Calculated properties

Formula; Space group; System; Theory; Remark; Result
Si2CN4; Aea2; Ti_C; G₀W₀@r2SCAN + r2SCAN relaxation energies; "less sure for a partly filled d or f shell; an unsure finite-size correction; the carriers may be the host's own; a charge may not be stable; the host's gap may be too narrow; not converged with the cell's size; not checked against measurements"; (2-/3-) CTL above the VBM 5.84 eV
Si2N2O; Cmc21; Sb on Si's site, net spin 0 μB at charge -1 and 1 μB at charge -2; DD-r2SCAN; "one charge is never the lowest (negative U); the same atoms are lower as another defect"; "(-/2-) CTL above the VBM 6.80 eV; (-/2-) CTL below the CBM 1.25 eV"
α-Al2O3; -; Re_Al, spin-polarized, total moment 0 μB at charge state +4 and 1 μB at charge state +3; DFT (r2SCAN); "an unsure charge correction; this method missed its lab check"; "(4+/3+) CTL above the VBM 0.02 eV; (4+/3+) CTL below the CBM 7.13 eV"
4H-SiC; -; Mg_Si–N_C complex, energetically preferred configuration in each charge state; hybrid DFT (HSE06); not checked against measurements; "(+/0) CTL above the VBM 0.31 eV; pressure coefficient of the energy separation from the VBM up to the (+1/0) level 0 meV/GPa; pressure coefficient of the energy separation from the (+1/0) level up to the CBM 3 meV/GPa"
tetragonal PbTiO3; -; Li_Pb; DD-RSH-CAM; "a charge may not be stable; set by a bond between the host's own atoms, which hardly bind the guest; this method missed its lab check"; "(+/-) CTL above the VBM 0.01 eV; (+/-) CTL below the CBM 3.85 eV"
zinc-blende GaP; F-43m; Pt on Ga's site; DD-RSH-CAM; "spin-orbit coupling matters here, and is left out; less sure for a partly filled d or f shell; a charge may not be stable"; "(2-/3-) CTL above the VBM 2.27 eV; (2-/3-) CTL below the CBM 0.04 eV"
α-quartz SiO2; -; P_Si–H_i complex, spin magnetic moments of 1 and 0 μB in charge states -1 and -2, respectively, metastable in charge state -2; DD-r2SCAN; "one charge is never the lowest (negative U); the pair isn't bound at some charges"; "(-/2-) CTL above the VBM 9.49 eV; (-/2-) CTL below the CBM 1.09 eV"
Se vacancy filled by OH2 in a freestanding 2H-WSe2 monolayer; -; -; r2SCAN+rVV10+SOC; such values missed their lab check; "(2+/+) CTL above the VBM -0.22 eV; (2+/+) CTL below the CBM 1.63 eV; vacuum-aligned ε(+2/+1) -5.31 eV"
isolated Sn adatom on an unsupported InSe monolayer; -; -; hybrid DFT (HSE06); such values missed their lab check; "(2+/+) CTL above the VBM 0.53 eV; (2+/+) CTL below the CBM 1.74 eV; vacuum-aligned ε(+2/+1) -5.90 eV; (+/0) CTL above the VBM 1.47 eV; donor ionization energy (+/0) 0.79 eV; vacuum-aligned ε(+1/0) -4.96 eV"
Pb2ZrTiO6; R3m; Cr on Pb's site, on the 3a site with 9 O neighbours at a mean 2.77 Å; r2SCAN with HSE06 band edges; "a lower state may be missing; less sure for a partly filled d or f shell; the host's gap is unsure; this method missed its lab check"; "(4+/3+) CTL above the VBM 0.45 eV; (4+/3+) CTL below the CBM 3.43 eV; (3+/+) CTL above the VBM 1.40 eV; (3+/+) CTL below the CBM 2.48 eV; (+/0) CTL above the VBM 2.15 eV; donor ionization energy (+/0) 1.72 eV"
Y3Al5O12 garnet; -; Fe_Al, substitutional on Wyckoff letter d (multiplicity 24), surrounded by 4 oxygen atoms averaging 1.77 Å away; DD-RSH-CAM; "less sure for a partly filled d or f shell; the host's gap may be too wide; this method missed its lab check"; "(+/0) CTL above the VBM 1.38 eV; donor ionization energy (+/0) 6.70 eV; acceptor ionization energy (0/-) 5.64 eV; (0/-) CTL below the CBM 2.44 eV"
beta-Si3N4; P63/m; Hf_Si–Mg_Si complex, spin-polarized, total moment 0 μB at charge state 0 and 1 μB at charge state -1; HISS; this method missed its lab check; "acceptor ionization energy (0/-) 1.20 eV; (0/-) CTL below the CBM 5.42 eV"
GaAl7N8; Cm; vanadium atom occupying a Ga lattice site, ordered alloy; G₀W₀@r2SCAN + r2SCAN relaxation energies; "less sure for a partly filled d or f shell; the host's gap may be too narrow; not converged with the cell's size; not checked against measurements"; (2+/+) CTL above the VBM 1.83 eV
α-quartz GeO2; P3121; Li_Ge; G₀W₀@r2SCAN + r2SCAN relaxation energies; "the host's gap may be too narrow; the carriers probably lie mostly on the host's atoms; not converged with the cell's size; not checked against measurements"; "(2+/+) CTL above the VBM 2.12 eV; acceptor ionization energy (0/-) 3.36 eV"
AlN; -; Zn_Al–H_i complex, spin magnetic moments of 0 and 1 μB in charge states 0 and -1, respectively, metastable in charge state 0; DD-r2SCAN; one charge is never the lowest (negative U); "acceptor ionization energy (0/-) 5.71 eV; (0/-) CTL below the CBM 0.93 eV"
InAl3As4; P-43m; Pd_In, ordered alloy; DD-RSH-CAM; less sure for a partly filled d or f shell; "(+/0) CTL above the VBM 0.34 eV; donor ionization energy (+/0) 1.91 eV; acceptor ionization energy (0/-) 0.87 eV; (0/-) CTL below the CBM 1.38 eV; (-/2-) CTL above the VBM 1.62 eV; (-/2-) CTL below the CBM 0.63 eV"